Q: What does HSE06 give for near-interfacial O_i defect in an a-HfO2/a-InGaZnO4 stack (1.4 Å inside a-InGaZnO4 from interface 1, coordinated by 1 O (q = +2) or by 1 Ga and 3 Zn (q = -2)) (remark: one site in one model; includes a wider rearrangement of the stack; the defect moves or rebonds away from this site; not converged with the cell's size; this method missed its lab check)?
A: The effective correlation energy U_eff at charge state +1 is -0.99 eV.

Task: estimate the r2SCAN result for an O atom (bonded to 3 In and 1 Zn at 2.03 to 2.34 Å) in amorphous In-Zn oxide (In:Zn = 1:2) (defect-free, quenched sample 1) (remark: such values missed their lab check; a learned potential made the glass).
Answer: ¹⁷O quadrupole coupling C_Q (eQV_zz/h) 2.39 MHz and electric field gradient asymmetry parameter 0.84

Q: What does r2SCAN give for a Co atom occupying a Hf lattice site (Co_Hf) in HZO (HfZrO4) [Pc] (spin magnetic moments of 2 and 3 μB in charge states +1 and 0, respectively, metastable in charge state 0) (remark: the same atoms are lower as another defect; this method missed its lab check)?
A: The (0/+) donor level above the valence band is 0.55 eV and the (0/+) donor level below the conduction band is 3.92 eV.

Q: What does PBEsol + Landauer transport give for the MnP-type NiSi(010)/15.8 O atoms per nm²/MnP-type NiSi(010) junction (stack given from the bottom upwards, close-packed rows aligned) (remark: the same calculation in r2SCAN missed its lab check on sharp joins of pure metals; an idealized interface; a lower structure may exist)?
A: The specific resistance is 37.4 fΩ m², the mean electron reflectivity is 95.5 % and the Landauer conductance per unit area is 0.02556 ×10¹⁵ S/m².

Task: estimate the r2SCAN result for an O atom (bonded to 1 Ga and 3 Zn; 3.16 Å from the defect) at interstitial H (charge -1; as a hydroxyl; nearest metals Zn at 2.5 Å, Ga at 2.7 Å, Ga at 2.8 Å, Zn at 2.8 Å and In at 2.9 Å) in amorphous InGaZnO4 (cooled at 3 K/ps) (remark: such values missed their lab check; a learned potential made the glass; metals trap two of the electrons, and in HSE06 such forms are almost never as stable as charge +1).
Answer: ¹⁷O quadrupole coupling C_Q (eQV_zz/h) 2.54 MHz and electric field gradient asymmetry parameter 0.53

Q: What does B3LYP-D4/C-PCM with 12 explicit outer waters give for aqueous-phase [Cu(H3SiO4)(H2O)] (linear, singlet, ligand bound by 1 O, protonated at O ×3; ligand, in any protonation state: silicate)?
A: The mean Cu–O_ligand bond distance is 1.861 Å, the Cu–water bond distance (avg.) is 1.907 Å, the number of H-bonds donated by the solute to the outer waters is 4 and the number of hydrogen bonds accepted from outer-sphere water molecules is 5.

Q: What does ωB97M-V//ωB97X-D3(BJ) give for the gas-phase dissociative electron attachment e⁻ + ZnMe2(thf) → ZnMe(thf)⁻ (as loosely held pieces) + CH3 (thf: tetrahydrofuran) (remark: not checked against measurements)?
A: The thermodynamic threshold energy at 0 K is 2.40 eV.

Q: What does scalar-relativistic r²SCAN give for a single gas-phase pair of neutral Sb and Pt atoms (head-on impact, CM-frame energies, lowest electronic state obtained) (remark: not checked against measurements; lacks spin-orbit coupling, which matters here)?
A: The distance of closest approach at 1 eV is 1.895 Å, the distance of closest approach at 3 eV is 1.836 Å, the distance of closest approach at 10 eV is 1.701 Å, the distance of closest approach at 30 eV is 1.516 Å and the distance of closest approach at 100 eV is 1.263 Å.

Q: What does HSE06 give for H at an interstitial site near the interface between HfO2/SiO2 and strained Si0.75Ge0.25(001) (in-plane lattice parameter of Si) (Si0.75Ge0.25 side of interface 4 with SiO2 (lower Si0.75Ge0.25(001) face), distance 6.6 Å, bonded neighbors 2 Si for charge +1 and 1 Si for charge -1) (remark: one site in one model)?
A: The total spin magnetic moment (q = 0) is 1 μ_B, the H–Si bond length, the shortest bond of the H atom, in charge state 0 is 1.623 Å, the IAO charge of the H atom, charge state 0 is -0.11 e and the maximum Hirshfeld spin moment on a single atom (Si), charge state 0 is 0.22 μ_B.

Task: estimate the r²SCAN+rVV10 result for the reaction H(surface) + 1/2 I2(g) → I(surface) + 1/2 H2(g) on Ge(111) with one H on every top Ge atom after H→I exchange of 2.4 per nm² (1.25 nm² surface cell) (remark: this method missed its lab check on metals).
Answer: coverage-averaged reaction energy, 0 → this coverage -1.11 eV

Q: What does r2SCAN give for the Σ11 (113)[1-10] symmetric tilt grain boundary in fcc Rh (remark: this method missed its lab check)?
A: The interfacial energy of the grain boundary is 0.515 J m-2 and the excess volume per unit interface area is 0.12 Å.

Q: What does transition-state theory on rev-vdW-DF2//r²SCAN+rVV10 give for HfI4 adsorbed on a full inhibitor layer of aniline (bound by aniline → C6H6N* + ½ H2; 1.9 per nm²) on clean (0001) surface of ruthenium (1.57 nm² supercell, gas pressure 10 Pa) (remark: not checked against measurements; with estimated vibrations)?
A: The lg θeq for molecular adsorption at 250 °C, with no reactions considered is -0.1.

Q: What does scalar-relativistic r²SCAN give for a single gas-phase pair of neutral Pd and Hg atoms (head-on impact, CM-frame energies, lowest electronic state obtained) (remark: not checked against measurements)?
A: The distance of closest approach at 1 eV is 2.081 Å, the distance of closest approach at 3 eV is 1.961 Å, the distance of closest approach at 10 eV is 1.761 Å, the distance of closest approach at 30 eV is 1.532 Å, the distance of closest approach at 100 eV is 1.254 Å and the distance of closest approach at 300 eV is 0.998 Å.

Q: What does RPBE//rev-vdW-DF2 give for the surface reaction Rh(C2H5)(CO)2* + H* ⟶ Rh(CO)2* + C2H6* on the Al/Rh-terminated RhAl(110) slab?
A: The barrier height from the separately adsorbed reactants is 0.48 eV.

Q: What does HSE06 on r²SCAN geometries give for an O atom (bonded to 2 In and 2 Zn at 1.93 to 2.26 Å) in non-crystalline In–Ga–Zn oxide with [In]:[Ga]:[Zn] = 5:1:3 (quenched structure 4, no defects) (remark: such values missed their lab check; a learned potential made the glass)?
A: The ¹⁷O quadrupole coupling C_Q (eQV_zz/h) is -1.99 MHz.

Task: estimate the ωB97M-V/C-PCM//B3LYP-D4 result for the aqueous cleavage of the Si-O bond of Si(OH)3-OZr(OH)3 (a cluster model of a silicate of Zr) by water (3 further explicit waters, in pure water, associative path) (remark: this method missed its lab check; the change with temperature is unreliable; the metal has fewer neighbors than in many solids, so may react far more easily than its film; the metal may hold too few waters; forms with a further bridge, which can be much lower, were left out).
Answer: log10 of the Eyring rate constant per bond (s⁻¹) in pure water at 80 °C -0.6 and log10 of the Eyring rate constant per bond (s⁻¹) in pure water at 160 °C 1.6

Task: estimate the optB88-vdW//rev-vdW-DF2 result for adsorbed CH3CHNCH3 on the Si-terminated (011) facet of IrSi (axes chosen so that b < a < c) (remark: the same calculation in rev-vdW-DF2 missed its lab check).
Answer: E_ads (negative if bound) -1.70 eV and reaction energy to form it from the gases CH4, NH3 and H2 1.71 eV

Task: estimate the r²SCAN+rVV10 result for wurtzite GaN with Mg on 16.7% of the cation sites and Ti on 16.7% of the cation sites (stress-free, one quasi-random Ga32Mg8Ti8N48 cell, uniform polarization reversal through the layered hexagonal structure).
Answer: cell volume per cation at the saddle point 22.28 Å3, c/a ratio at the transition state 1.332 and computed band gap Eg (at the transition state) 1.2 eV

Task: estimate the DD-PBE0 result for N occupying the oxygen site in amorphous 3:1:2 In-Ga-Zn oxide (O site, pre-defect bonds to In of 2.08/2.09/2.12 Å, EF = EC, vs. ½N2 and ½O2) (remark: a learned potential made the glass; not checked against measurements, and a related check on crystals missed; one site in one model).
Answer: formation energy in charge state +1 5.81 eV and formation energy in charge state -1 3.99 eV

Task: estimate the ωB97M-V//r²SCAN+rVV10 result for the reaction Sc* + Hacac(g) → Sc(acac)* + H* (on O) at a top Sc atom (originally bonded to 5 O) on clean Sc2O3(111) surface of the bixbyite phase (1.67 nm² surface cell) (remark: not checked against measurements; a state may be metastable).
Answer: ΔE of ligand uptake -2.50 eV

Q: What does r2SCAN give for Sn at the Cu/TiN coincidence phase boundary with (111) planes facing each other and N-terminated TiN (0.66 nm² of interface per solute atom, surface cell ratio 4:3, relative rotation 30°, residual TiN strain -2.4% / -2.4%) (remark: not checked against measurements; an idealized interface, with no sites tried inside the TiN)?
A: The free-surface segregation energy of a solute from a substitutional site in bulk Cu to the Cu fracture surface (negative if bound) is -1.51 eV.

Task: estimate the r²SCAN+rVV10 result for SiH3(NMe2) adsorbed on TiN(111), with a full layer of O in the places of the next N, and H on one O in three (adsorbed as the whole molecule, 1.08 per square nanometre) (remark: an idealized termination).
Answer: total Bader charge summed over the adsorbate atoms, net of nuclear charge 0.12 e and adsorbate-induced work-function shift, Δφ -0.52 eV

Task: estimate the B2GP-PLYP-D3(BJ)//ωB97X-D3(BJ) result for the gas-phase dissociative ionization e⁻ + ZnH(OMe) → ZnH⁺ + OCH3 + 2 e⁻ (remark: not checked against measurements).
Answer: thermodynamic threshold energy at 0 K 11.60 eV

Task: estimate the PBEsol result for polar orthorhombic Hf0.5Zr0.5O2 (space group 29) with cation-site La at 6.25% and compensating O vacancies on 1.56% of the O sublattice ((111)-oriented film at -2% epitaxial strain, biaxial, one Hf15Zr15La2O63 special quasirandom structure, uniform switching through the t-phase) (remark: not checked against measurements).
Answer: energy barrier for polarization reversal 55.6 meV per formula unit, ΔE(reversed − initial), same dopant site occupancy 47.5 meV per formula unit and half the switched polarization along c 48.0 μC cm⁻²

Task: estimate the RPBE//rev-vdW-DF2 result for SiClF3 adsorbate on Mo3Si(110), Si-terminated (remark: the same calculation in rev-vdW-DF2 missed its lab check).
Answer: E_ads (negative if bound) 0.14 eV and E_form using HF, SiH4, HCl and H2 gases as references -4.02 eV

Q: What does r²SCAN+rVV10//rev-vdW-DF2 give for the formation of SiBrI* and an adsorbed iodine atom from SiBrI2* on silicon-terminated C49-type TiSi2(021) (Miller indices for a < c < b) (remark: not checked against measurements; the surface itself rearranges; an adsorbate has partly split)?
A: The reaction energy at infinite separation of the adsorbed species is -0.64 eV.

Task: estimate the PBEsol on HSE06 geometries result for a W atom occupying a Hf lattice site (W_Hf) in monoclinic hafnium oxide [P21/c] (charge -1, spin 3/2, about C1 symmetry, nucleus: W with 7 O at 2.03 to 2.72 Å, part of the defect and with the most spin) (remark: transition-metal guests' couplings missed their lab check; the orbital term is left out, and may be large; the isotropic part lacks core polarization).
Answer: b(¹⁸³W) (hyperfine tensor with A∥ = a + 2b) 2.11 MHz

Q: What does HSE06 on r²SCAN geometries give for an O atom (bonded to 4 Ga at 1.86 to 2.08 Å) in amorphous Ga2O3 (a-Ga2O3) (quenched structure 4, no defects) (remark: such values missed their lab check; a learned potential made the glass)?
A: The ¹⁷O quadrupole coupling C_Q (eQV_zz/h) is 4.44 MHz.

Task: estimate the RPBE on rescaled r²SCAN geometries result for H bound to a monovacancy in iridium (Ir) [Fm-3m] (H neighboring 3 Ir, incl. vacancy formation, μ_H from H2(g)) (remark: not checked against measurements).
Answer: solution energy without ZPE correction 1.69 eV and E_sol incl. r2SCAN ZPE 1.74 eV

Task: estimate the ωB97M-V/SMD//B3LYP-D4 with no outer waters result for the aqueous conversion of [Zn(NO2)(H2O)4]⁺ (distorted octahedral, singlet, ligand bound by 2 O) to [Zn(NO2)(H2O)5]⁺ (octahedral, singlet, ligand bound by 1 N) (balanced by liquid water; ligand, in any protonation state: nitrite) (remark: not checked against measurements).
Answer: Gibbs energy change under standard-state conditions at 25 °C 17.2 kJ mol⁻¹

Task: estimate the ωB97M-V on a saddle from the learned potential OrbMol-v2 result for the gas-phase oxidative addition CuCl + CH3CH2I → Cu(C2H5)ClI (remark: not checked against measurements; DFT didn't confirm this saddle; backside and radical paths weren't searched).
Answer: singlet TS electronic energy with respect to the isolated reactants -38.8 kJ mol⁻¹

Q: What does r2SCAN give for the Σ83 (992)[1-10] symmetric tilt grain boundary in bcc Ta (remark: may depend on the cell's size)?
A: The largest interstitial void radius, measured to the nearest nucleus is 2.07 Å.